{"formula": "CaP₅", "sg": "P2₁/m", "xc": "r2SCAN", "CIELAB lightness": 62, "colour parameter a*": 1, "b* value": -2, "C*": 3}
{"formula": "CuTeSe₂", "sg": "Cm", "xc": "r²SCAN+rVV10", "CIELAB lightness": 71, "colour parameter a*": -1, "b* value": 0.00, "C*": 1}
{"formula": "SrLa₂MgRh", "sg": "P4/mmm", "xc": "r2SCAN", "CIELAB lightness": 79, "colour parameter a*": -4, "b* value": 8, "C*": 9}
{"formula": "Z phase (CrNbN)", "xc": "r2SCAN", "CIELAB lightness": 76, "colour parameter a*": -1, "b* value": -3, "C*": 3}